Relaxed structures from a DFT study of one Se atom on free-standing graphene with a divacancy whose 4 rim atoms each carry one H

They can include metastable forms, forms that only their symmetry keeps from distorting, and reference structures, such as a clean host or a free molecule. Many lattices were held, and may come from another functional. Learned potentials proposed many of the starting structures, and made any amorphous part.

A sheet (70 C, 4 H and 1 Se atoms), relaxed in r2SCAN+rVV10:
75
Lattice="14.7365 0 0 -7.3683 12.7622 0 0 0 14" pbc="T T F"
H 13.703 0.142 5.171
H -6.724 11.958 5.248
C 5.445 12.363 5.447
C 6.758 10.252 5.531
C 7.986 10.91 5.509
C 5.495 10.975 5.512
C 6.748 8.846 5.734
C 4.283 10.264 5.721
C 11.665 0.338 5.765
C 5.519 8.139 5.819
C 7.979 8.148 5.835
C 4.288 8.848 5.818
C -5.545 10.282 5.838
C 3.062 10.981 5.812
C 5.524 6.73 5.935
C 7.983 6.727 5.917
C 3.066 8.146 5.932
C 1.833 8.86 5.946
C 9.203 8.86 5.893
C 1.831 10.273 5.907
C 3.063 12.397 5.851
C 9.208 0.349 5.953
C 9.217 1.765 5.972
C 11.688 1.762 5.997
C 7.989 2.474 6.022
C 10.46 2.47 5.994
C 7.988 3.897 6.018
C 10.449 3.895 6.031
C 6.762 4.604 6.028
C 9.216 4.604 6.005
C -3.071 6.03 6.026
C 4.298 6.025 6.037
C 6.758 6.02 5.954
C 9.211 6.022 5.973
C -1.847 6.742 6.043
C 3.071 6.733 6.037
C 10.438 6.737 5.987
C -4.303 8.155 5.972
C -1.853 8.16 6.007
C 0.607 8.155 6.011
C -3.081 8.871 5.981
C -0.62 8.865 6.005
C -3.087 10.298 6.026
C -0.622 10.282 6.012
C 0.606 10.985 5.974
C 0.609 12.407 5.994
C 6.755 0.354 6.067
C 6.759 1.771 6.086
C 5.531 3.898 6.122
C 4.306 4.609 6.15
C 11.669 4.609 6.055
C -0.616 6.034 6.117
C 1.841 6.026 6.139
C 0.609 6.737 6.09
C -4.318 11.015 6.08
C -1.852 10.995 6.064
C -1.845 12.41 6.124
C 5.529 2.482 6.18
C 12.903 2.485 6.245
C -1.841 3.905 6.166
C -0.613 4.617 6.22
C 4.305 0.345 6.312
C 3.085 3.906 6.31
C 1.845 4.623 6.288
C 4.305 1.784 6.351
C 0.616 3.922 6.358
C -4.276 12.395 6.411
C 3.105 2.511 6.487
C -0.618 1.863 6.615
C 0.591 2.524 6.617
H 14.084 0.836 6.944
C 1.87 1.828 6.874
C 1.94 0.354 6.964
H -6.37 12.597 6.956
Se 2.093 1.117 8.829

A sheet (70 C, 4 H and 1 Se atoms), relaxed in r2SCAN+rVV10:
75
Lattice="14.7365 0 0 -7.3683 12.7622 0 0 0 14" pbc="T T F"
H 13.725 0.157 5.326
H -6.725 11.946 5.262
C 7.984 10.903 5.531
C 6.761 10.255 5.584
C 5.499 10.988 5.589
C 5.458 12.374 5.571
C 6.749 8.845 5.787
C 4.282 10.27 5.775
C 11.667 0.349 5.875
C 5.522 8.143 5.866
C 7.98 8.145 5.882
C 4.287 8.856 5.859
C 9.207 8.854 5.928
C -5.538 10.276 5.853
C 1.828 10.276 5.946
C 3.059 10.985 5.858
C 3.059 12.403 5.908
C 9.206 0.35 5.997
C 9.216 1.766 6.03
C 6.758 6.023 5.997
C 5.528 6.733 5.969
C 7.985 6.727 5.974
C -4.304 8.152 6.037
C 3.063 8.152 5.966
C 1.832 8.862 5.989
C 0.602 10.989 6.011
C 0.605 12.406 6.021
C 6.75 0.355 6.068
C 6.757 1.774 6.081
C 5.534 2.487 6.146
C 7.99 2.478 6.055
C 10.456 2.464 6.114
C 5.533 3.901 6.113
C 7.988 3.895 6.069
C 4.306 4.615 6.14
C 6.763 4.605 6.057
C 9.222 4.6 6.101
C -3.072 6.029 6.148
C 4.298 6.027 6.053
C 9.214 6.022 6.056
C 3.067 6.734 6.057
C 10.436 6.733 6.079
C -1.854 8.159 6.096
C 0.603 8.152 6.074
C -3.084 8.867 6.059
C -0.626 8.865 6.079
C -3.097 10.294 6.088
C -0.63 10.285 6.063
C -4.324 11.001 6.095
C -1.856 10.997 6.104
C -1.849 12.414 6.111
C 4.299 0.366 6.219
C 11.672 1.751 6.152
C 10.446 3.895 6.175
C 11.669 4.613 6.217
C -0.619 6.03 6.227
C 1.842 6.028 6.168
C -1.848 6.739 6.156
C 0.607 6.738 6.159
C 4.303 1.783 6.253
C 3.08 3.912 6.274
C 1.851 4.619 6.301
C -4.307 12.427 6.335
C 3.088 2.502 6.372
C -1.845 3.924 6.379
C -0.623 4.615 6.373
C 0.63 3.907 6.477
C 1.876 1.799 6.643
C 12.855 2.486 6.611
C 1.929 0.398 6.709
C 0.651 2.535 6.74
H 14.152 0.783 6.983
C -0.609 1.856 7.027
H -6.309 12.617 7.043
Se 13.139 2.258 8.738

A sheet (70 C, 4 H and 1 Se atoms), relaxed in r2SCAN+rVV10:
75
Lattice="14.7365 0 0 -7.3683 12.7622 0 0 0 14" pbc="T T F"
H 13.738 0.097 5.603
C 5.454 12.341 5.84
C 5.473 10.971 5.993
C 11.664 0.337 6.095
C 4.26 10.257 6.1
C 3.046 10.978 6.131
C 6.757 6.017 6.228
C 5.522 6.716 6.205
C 7.985 6.726 6.238
C 3.058 8.145 6.237
C 5.513 8.126 6.165
C 4.278 8.844 6.175
C 6.736 8.813 6.205
C 1.82 10.273 6.224
H -6.776 11.969 6.188
C 3.058 12.398 6.162
C 9.206 0.348 6.257
C 9.223 1.762 6.27
C 11.694 1.753 6.332
C 7.993 2.475 6.297
C 10.466 2.463 6.311
C 7.99 3.891 6.284
C 10.453 3.891 6.343
C 6.763 4.598 6.276
C 9.224 4.6 6.296
C 4.292 6.017 6.277
C 9.218 6.017 6.285
C 3.065 6.727 6.298
C 10.441 6.73 6.334
C 7.974 8.142 6.251
C 0.602 8.154 6.344
C 1.828 8.859 6.264
C 6.7 10.24 6.298
C 0.597 10.988 6.308
C 0.606 12.404 6.313
C 6.752 0.352 6.384
C 6.761 1.772 6.363
C 5.537 2.484 6.427
C 5.534 3.895 6.351
C 4.301 4.606 6.37
C 11.674 4.605 6.381
C -3.07 6.024 6.369
C -0.616 6.034 6.442
C 1.841 6.028 6.399
C -1.844 6.74 6.399
C 0.607 6.739 6.399
C -4.301 8.153 6.384
C -1.85 8.157 6.406
C -3.082 8.87 6.443
C -0.625 8.864 6.384
C 9.213 8.865 6.369
C -0.629 10.284 6.393
C -1.832 3.901 6.497
C 3.081 3.914 6.518
C -0.609 4.614 6.54
C 1.849 4.622 6.527
C -5.52 10.264 6.529
C -3.088 10.288 6.548
C 7.932 10.949 6.548
C -1.852 10.994 6.493
C -1.844 12.411 6.488
C 4.307 0.367 6.632
C 4.311 1.784 6.591
C 12.919 2.48 6.599
C 3.094 2.508 6.683
C 0.623 3.921 6.655
C -4.318 10.994 6.688
C 0.621 2.529 6.935
C -4.282 12.438 6.874
C 1.898 1.823 7.001
C -0.608 1.867 6.978
C 1.971 0.454 7.23
H 14.104 0.837 7.303
H -6.244 12.751 7.704
Se 7.096 10.847 8.397

A sheet (70 C, 4 H and 1 Se atoms, net moment 2 μB), relaxed in r2SCAN+rVV10:
75
Lattice="14.7365 0 0 -7.3683 12.7622 0 0 0 14" pbc="T T F"
H 13.697 0.137 4.866
H -6.732 11.929 4.852
C 7.98 10.89 5.138
C 5.44 12.357 5.147
C 6.754 10.24 5.198
C 5.491 10.97 5.201
C 6.744 8.836 5.423
C 4.279 10.26 5.426
C 11.664 0.334 5.486
C 5.517 8.133 5.517
C 7.975 8.137 5.521
C 4.284 8.845 5.518
C -5.544 10.269 5.477
C 3.059 10.976 5.528
C 5.521 6.724 5.628
C 7.979 6.719 5.62
C 3.061 8.144 5.63
C 9.201 8.847 5.564
C 1.828 10.27 5.625
C 3.061 12.393 5.572
C 9.207 0.343 5.678
C 9.216 1.758 5.7
C 11.684 1.753 5.735
C 7.989 2.469 5.734
C 10.458 2.461 5.735
C 7.985 3.889 5.73
C 6.758 4.597 5.723
C 9.215 4.595 5.731
C 4.293 6.02 5.714
C 6.754 6.014 5.654
C 9.208 6.013 5.69
C 3.066 6.729 5.715
C 10.434 6.727 5.706
C -4.307 8.146 5.671
C -1.857 8.154 5.73
C 0.601 8.152 5.724
C -3.087 8.861 5.694
C -0.626 8.86 5.729
C 1.83 8.857 5.656
C -3.099 10.288 5.729
C -0.629 10.279 5.732
C -4.325 10.996 5.726
C 0.603 10.982 5.694
C 0.608 12.4 5.711
C 6.753 0.349 5.759
C 6.758 1.766 5.771
C 5.531 2.479 5.829
C 5.528 3.892 5.787
C 10.445 3.887 5.77
C 4.298 4.604 5.803
C 11.666 4.604 5.791
C -3.075 6.023 5.756
C -0.62 6.03 5.828
C 1.837 6.025 5.803
C -1.851 6.736 5.768
C 0.605 6.734 5.787
C -1.857 10.99 5.767
C -1.847 12.405 5.791
C 4.3 0.355 5.892
C 4.301 1.773 5.925
C -1.844 3.902 5.895
C 3.075 3.903 5.912
C -0.616 4.613 5.925
C 1.842 4.615 5.911
C 3.081 2.491 6.012
C 12.901 2.481 5.98
C 0.615 3.915 6.011
C -4.304 12.414 5.973
C 1.87 1.781 6.238
C 0.607 2.511 6.239
C 1.917 0.391 6.305
C -0.621 1.858 6.312
H 14.096 0.822 6.606
H -6.34 12.616 6.589
Se 0.956 1.66 9.148

A sheet (70 C, 4 H and 1 Se atoms, net moment 2 μB), relaxed in r2SCAN+rVV10:
75
Lattice="14.7365 0 0 -7.3683 12.7622 0 0 0 14" pbc="T T F"
H 6.222 12.729 5.746
H -6.78 11.913 5.854
H -0.305 1.184 6.111
C 7.954 10.885 6.176
C 6.727 10.22 6.312
C 11.625 0.353 6.435
C -5.552 10.274 6.448
C 5.487 10.909 6.388
C 9.195 0.357 6.519
C 9.21 1.774 6.529
C 11.672 1.776 6.527
C 10.441 2.484 6.54
C 7.975 8.134 6.54
C 6.737 8.82 6.488
C 4.275 10.242 6.507
C 3.049 10.977 6.533
C 3.052 12.408 6.475
C 5.504 12.355 6.468
C 6.751 0.36 6.623
C 6.758 1.778 6.649
C 7.984 2.484 6.597
C 7.985 3.899 6.63
C 10.44 3.899 6.622
C 9.211 4.606 6.627
C 9.209 6.021 6.64
C 7.98 6.723 6.614
C 5.511 8.128 6.597
C -4.309 8.153 6.641
C 4.279 8.83 6.593
C 9.199 8.852 6.552
C -3.097 10.294 6.643
C 1.83 10.278 6.614
C -4.323 11.006 6.625
C 0.598 10.991 6.617
C 0.604 12.409 6.576
C 12.886 2.496 6.746
C 6.758 4.606 6.69
C 11.662 4.61 6.717
C -3.076 6.028 6.731
C 6.753 6.019 6.666
C 5.522 6.722 6.692
C 10.433 6.734 6.67
C 3.055 8.141 6.705
C -1.857 8.158 6.723
C -3.086 8.868 6.654
C -0.628 8.866 6.724
C 1.829 8.858 6.702
C -0.63 10.285 6.666
C -1.857 10.998 6.661
C -1.843 12.417 6.661
C 4.311 0.371 6.763
C 5.539 2.49 6.761
C -1.848 3.896 6.826
C 5.534 3.904 6.774
C 4.298 6.026 6.796
C -1.852 6.739 6.783
C 3.065 6.733 6.815
C 0.602 8.154 6.774
C -4.292 12.434 6.827
C 4.315 1.787 6.856
C 4.31 4.618 6.857
C -0.622 6.025 6.892
C 1.84 6.035 6.925
C 0.608 6.741 6.882
C -0.577 1.773 6.987
C 3.106 2.513 7.013
C 3.088 3.922 6.987
C -0.618 4.617 6.973
C 1.857 4.629 7.042
C 0.628 3.918 7.121
C 1.94 0.41 7.151
C 1.893 1.809 7.177
C 0.659 2.529 7.229
H -6.308 12.64 7.458
Se 13.699 0.244 8.254

A sheet (70 C, 4 H and 1 Se atoms), relaxed in r2SCAN+rVV10:
75
Lattice="14.7365 0 0 -7.3683 12.7622 0 0 0 14" pbc="T T F"
H 7.841 11.895 5.539
C 6.772 0.342 5.721
H 14.188 0.773 5.659
C 4.328 1.773 5.741
C 6.782 1.76 5.737
C 3.113 2.497 5.749
C 5.558 2.475 5.716
C 3.095 3.907 5.719
C 5.551 3.887 5.727
C 4.32 4.601 5.709
C 4.308 6.013 5.742
C 3.08 6.723 5.733
C 3.071 8.138 5.734
C 1.839 8.848 5.733
C 0.609 10.975 5.742
C -1.829 12.399 5.75
C 0.626 12.392 5.74
C 9.227 0.336 5.818
C 4.321 0.357 5.799
C 8.01 2.461 5.812
C 8.006 3.879 5.843
C 1.861 4.616 5.798
C 6.779 4.588 5.799
C 1.85 6.024 5.765
C 0.615 6.729 5.793
C 5.535 6.708 5.828
C 0.609 8.146 5.76
C 4.297 8.833 5.797
C -0.619 8.854 5.794
C -0.622 10.273 5.77
C 1.834 10.261 5.756
C -1.848 10.986 5.805
C 3.059 10.961 5.844
C 9.235 1.748 5.883
C -0.565 1.831 5.861
C 0.642 2.507 5.923
C 0.635 3.919 5.898
C -0.601 4.609 5.917
C 9.235 4.582 5.913
C -0.609 6.027 5.866
C 6.77 6.002 5.857
C 9.226 6 5.945
C -1.839 6.732 5.903
C 7.994 6.703 5.932
C -1.848 8.15 5.863
C 5.521 8.112 5.903
C -3.078 8.858 5.907
C 4.278 10.248 5.867
C -3.09 10.285 5.888
C 7.921 10.878 5.869
C 3.076 12.376 5.92
C 1.901 1.804 5.954
C 10.473 2.446 5.986
C 12.929 2.466 6.001
C -1.823 3.89 5.99
C 10.464 3.874 5.96
C 11.683 4.594 5.99
C -3.061 6.015 5.964
C 10.448 6.719 5.974
C -4.296 8.14 5.978
C 7.985 8.119 5.996
C 6.744 8.8 6.032
C 9.208 8.841 6.007
C -5.552 10.264 5.954
C -4.313 10.997 5.963
C -4.274 12.433 6.012
C 11.693 1.733 6.111
C 6.729 10.21 6.079
C 11.656 0.301 6.225
C 5.482 10.928 6.163
C 1.964 0.461 6.265
C 5.38 12.244 6.638
H 1.117 0.051 6.78
Se 6.422 12.658 8.202
H 13.078 1.155 8.461

A sheet (70 C, 4 H and 1 Se atoms), relaxed in r2SCAN+rVV10:
75
Lattice="14.7365 0 0 -7.3683 12.7622 0 0 0 14" pbc="T T F"
H -6.749 11.933 5.063
H 13.73 0.173 5.371
C 7.969 10.896 5.356
C 6.744 10.252 5.457
C 5.488 10.988 5.505
C 5.452 12.378 5.543
C 7.967 8.143 5.738
C 6.735 8.843 5.663
C -5.55 10.273 5.668
C 4.273 10.269 5.688
C 7.97 6.724 5.84
C 5.508 8.14 5.759
C 4.276 8.852 5.758
C 9.195 8.852 5.761
C 3.053 10.985 5.795
C 11.661 0.344 5.856
C 6.744 6.02 5.891
C 9.2 6.019 5.903
C 3.055 6.729 5.948
C 5.512 6.729 5.868
C 10.427 6.729 5.901
C -4.314 8.149 5.858
C 3.052 8.147 5.858
C -1.864 8.156 5.916
C 0.593 8.154 5.93
C -3.093 8.865 5.874
C -0.633 8.863 5.923
C 1.822 8.861 5.876
C -3.106 10.293 5.909
C -0.637 10.283 5.933
C 1.821 10.276 5.859
C -4.331 11.003 5.903
C 0.595 10.987 5.919
C 3.055 12.401 5.872
C 9.199 0.349 5.953
C 6.745 0.354 5.993
C 6.747 1.772 6.016
C 9.207 1.765 5.978
C 7.979 2.476 5.989
C 10.446 2.47 6.036
C 5.519 3.898 6.044
C 7.975 3.895 5.978
C 10.435 3.895 6.023
C 6.748 4.603 5.971
C 9.205 4.602 5.967
C 11.658 4.605 6.015
C -3.082 6.024 5.953
C -0.628 6.03 6.046
C 1.825 6.021 6.035
C 4.283 6.024 5.958
C -1.857 6.737 5.964
C 0.597 6.736 6.003
C -1.864 10.995 5.962
C -1.854 12.411 6.005
C 0.6 12.405 5.953
C 4.293 0.361 6.11
C 11.672 1.764 6.109
C 5.521 2.484 6.08
C 4.287 4.608 6.063
C 4.289 1.778 6.177
C -1.849 3.905 6.152
C 3.065 3.906 6.189
C -0.624 4.616 6.178
C 1.828 4.609 6.168
C -4.311 12.422 6.163
C 3.069 2.494 6.303
C 0.599 3.904 6.293
C 12.881 2.498 6.361
C 1.916 0.391 6.524
C 1.859 1.781 6.556
C 0.59 2.51 6.628
H -6.34 12.603 6.782
C -0.665 1.919 6.88
Se 13.837 0.498 8.17
H 0.284 0.931 8.937

A sheet (70 C, 4 H and 1 Se atoms, net moment 2 μB), relaxed in r2SCAN+rVV10:
75
Lattice="14.7365 0 0 -7.3683 12.7622 0 0 0 14" pbc="T T F"
H -6.756 11.924 5.527
H 13.652 0.141 5.586
C 7.978 10.882 5.799
C 6.749 10.223 5.917
C 6.748 8.809 6.023
C -5.535 10.251 6.038
C 5.529 10.938 6.037
C 6.753 5.994 6.135
C 5.522 6.698 6.147
C 7.982 6.7 6.11
C 5.521 8.112 6.095
C 7.982 8.115 6.058
C 4.297 8.825 6.117
C 9.21 8.827 6.098
C 4.31 10.25 6.113
C 6.759 0.335 6.197
C 9.211 0.337 6.204
C 6.756 1.752 6.197
C 9.215 1.754 6.203
C 7.985 2.46 6.179
C 5.526 3.875 6.231
C 7.983 3.875 6.173
C 6.754 4.581 6.171
C 9.209 4.584 6.193
C 4.295 5.995 6.224
C 9.211 5.999 6.164
C 10.438 6.71 6.2
C -4.299 8.126 6.176
C 3.069 8.122 6.193
C -3.072 8.84 6.198
C 1.843 8.836 6.22
C -3.081 10.265 6.211
C -0.613 10.26 6.227
C 1.851 10.26 6.193
C -4.307 10.974 6.224
C -1.843 10.97 6.23
C 0.616 10.969 6.205
C 3.074 10.966 6.169
C -1.836 12.389 6.225
C 0.619 12.388 6.193
C 3.078 12.396 6.203
C 5.566 12.397 6.239
C 4.312 0.339 6.319
C 11.651 0.346 6.272
C 5.528 2.461 6.252
C 10.441 2.466 6.279
C 10.437 3.879 6.269
C 4.298 4.583 6.28
C 11.662 4.59 6.334
C -3.07 6.005 6.282
C -1.843 6.712 6.328
C 3.066 6.703 6.255
C -1.843 8.131 6.258
C 0.615 8.128 6.281
C -0.614 8.84 6.259
C 4.3 1.756 6.357
C 11.673 1.759 6.425
C 3.074 3.878 6.417
C -0.615 5.997 6.443
C 1.839 5.996 6.365
C 0.614 6.71 6.37
C -4.285 12.398 6.44
C 3.079 2.47 6.495
C 1.842 4.58 6.478
C -1.861 3.885 6.556
C -0.618 4.592 6.614
C 12.849 2.489 6.73
C 0.622 3.866 6.684
C 1.955 0.359 6.83
C 1.868 1.76 6.785
C 0.643 2.473 6.943
H -6.265 12.582 7.198
C -0.69 1.949 7.49
Se 13.721 0.096 8.077
H -0.769 2.445 8.473

A sheet (70 C, 4 H and 1 Se atoms), relaxed in r2SCAN+rVV10:
75
Lattice="14.7365 0 0 -7.3683 12.7622 0 0 0 14" pbc="T T F"
H 13.674 0.162 5.508
H -6.698 11.924 5.508
C 6.737 10.224 5.781
C 5.484 10.947 5.781
C 7.975 10.886 5.799
C 5.439 12.351 5.799
C 5.501 8.111 6.041
C 4.272 8.82 6.041
C 6.731 8.818 5.977
C 4.27 10.239 5.977
C 7.959 8.111 6.117
C 3.044 10.949 6.116
C 11.657 0.294 6.163
C 4.283 5.999 6.238
C 6.739 5.984 6.208
C 3.052 6.71 6.238
C 5.509 6.699 6.155
C 7.966 6.691 6.203
C 3.046 8.121 6.155
C 1.811 8.829 6.207
C 9.178 8.822 6.219
C -5.575 10.243 6.164
C 1.81 10.245 6.203
C 3.049 12.36 6.218
C 9.189 0.311 6.323
C 9.208 1.73 6.343
C 7.973 3.86 6.34
C 6.742 4.57 6.302
C 9.192 5.984 6.305
C 10.42 6.696 6.344
C -4.327 8.114 6.324
C 0.585 8.125 6.302
C -3.107 8.84 6.343
C -0.645 8.836 6.34
C 0.585 10.953 6.305
C 0.588 12.373 6.344
C 6.723 0.321 6.41
C 6.742 1.735 6.421
C 11.698 1.718 6.428
C 7.976 2.438 6.365
C 10.45 2.435 6.378
C 10.435 3.85 6.41
C 5.512 3.868 6.379
C 4.293 4.587 6.359
C 9.199 4.565 6.351
C -3.085 5.984 6.41
C 1.825 6.012 6.359
C -1.87 6.706 6.421
C 0.592 6.708 6.379
C -1.878 8.127 6.366
C -0.648 10.249 6.351
C -3.117 10.269 6.378
C -4.363 10.99 6.429
C -1.885 10.962 6.411
C 5.508 2.447 6.484
C 3.067 3.894 6.499
C 1.837 4.604 6.499
C 11.662 4.556 6.462
C -0.636 5.994 6.484
C -1.886 12.379 6.462
C 4.25 0.316 6.634
C 4.287 1.753 6.644
C -1.853 3.839 6.633
C -0.626 4.59 6.644
C 12.886 2.411 6.738
C 3.076 2.498 6.693
C 0.624 3.914 6.692
C -4.356 12.366 6.739
C 1.859 1.849 6.989
C 0.671 2.535 6.989
C 1.931 0.439 7.474
C -0.587 1.893 7.473
Se 0.01 0.019 7.909
H 2.349 0.478 8.492
H -0.762 2.274 8.491

A sheet (70 C, 4 H and 1 Se atoms), relaxed in r2SCAN+rVV10:
75
Lattice="14.7365 0 0 -7.3683 12.7622 0 0 0 14" pbc="T T F"
H -6.862 11.946 5.485
C 3.051 8.144 5.738
C 4.275 8.835 5.731
C 1.822 8.862 5.747
C 1.818 10.276 5.747
C 6.757 0.359 5.818
C 6.767 1.775 5.848
C 4.292 6.026 5.839
C 3.064 6.735 5.821
C 5.52 6.721 5.823
C 5.507 8.127 5.815
C 0.594 8.162 5.822
C -0.631 8.871 5.838
C 4.257 10.247 5.775
C -0.634 10.288 5.81
C 7.923 10.908 5.763
C 0.596 10.991 5.772
C 3.048 10.978 5.796
C 0.612 12.41 5.793
C 9.213 0.351 5.858
C 9.225 1.765 5.931
C 5.541 2.49 5.89
C 7.998 2.477 5.881
C 5.535 3.9 5.879
C 7.993 3.895 5.895
C 4.303 4.613 5.91
C 6.764 4.603 5.863
C 9.219 4.6 5.946
C 1.837 6.045 5.944
C 6.757 6.016 5.857
C 9.211 6.015 5.937
C 0.605 6.747 5.933
C 7.982 6.718 5.887
C 7.973 8.137 5.897
C -1.862 8.163 5.902
C 6.736 8.821 5.887
C -3.092 8.873 5.912
C 9.193 8.859 5.938
C 6.724 10.229 5.898
C -5.564 10.283 5.905
C -3.102 10.301 5.915
C -1.861 11.003 5.864
C -1.844 12.417 5.858
C 3.067 12.394 5.909
C 4.307 0.372 5.977
C 4.314 1.789 5.986
C 10.451 3.889 6.031
C -3.076 6.033 6.018
C -0.619 6.042 6.036
C -1.853 6.748 5.982
C 10.434 6.736 5.971
C -4.31 8.156 5.953
C 5.466 10.927 5.989
C -4.325 11.013 5.995
H -0.453 0.902 6.066
C 3.104 2.515 6.118
C 10.46 2.467 6.054
C 3.087 3.926 6.053
C 1.854 4.648 6.128
C 11.666 4.613 6.087
C 11.659 0.305 6.197
C 11.687 1.757 6.214
C -1.846 3.912 6.217
C -0.602 4.637 6.216
C -4.286 12.439 6.157
C 12.885 2.512 6.307
C 0.641 3.981 6.35
C 1.92 1.817 6.422
C 5.413 12.245 6.404
C 1.964 0.444 6.538
C -0.576 1.854 6.552
C 0.679 2.575 6.64
H 6.25 12.57 6.988
H -6.235 12.713 7.015
Se -0.164 1.886 8.515
